CdSnS2 (space group R-3m) / vdW-DF-C09 / volume 22.1 Å^3/atom